With RPBE, we obtain for H at the Σ3 (112)[1-10] symmetric tilt grain boundary (coherent twin) in bcc Mo (1.37 solute atoms per nm²) (remark: the same calculation in r2SCAN missed its lab check) a minimum segregation energy over all sites, relative to the most stable bulk Mo site (negative if bound) of -0.52 eV.